DFT results

crystal & theory & remark & result \\
\hline
reaction of adsorbed Cp with adsorbed atomic O to form adsorbed cyclo[CCHCHCHCH] and adsorbed OH on Mo(321) & harmonic transition-state theory on rev-vdW-DF2 & this method missed its lab check on barriers & lg(kf/s⁻¹) at 200 °C, site-normalised, unit coverages 1.3; lg(kf/s⁻¹) at 300 °C, site-normalised, unit coverages 3.3; lg(kf/s⁻¹) at 400 °C, site-normalised, unit coverages 4.7; lg(k_rev/s⁻¹) at 300 °C, site-normalised, unit coverages 7.8 \\
the reaction CH3CH(CH3)OH* → CH3C(CH3)OH* + H* on Ru(0001) & harmonic transition-state theory on RPBE//rev-vdW-DF2 & - & log10 k_fwd (s⁻¹) at 200 °C 1.7; log10 k_fwd (s⁻¹) at 300 °C 3.6; log10 k_fwd (s⁻¹) at 400 °C 4.9; lg(k_rev/s⁻¹) at 300 °C, site-normalised, unit coverages 6.4; log10 of the reactive sticking coefficient at 300 °C -13.1 \\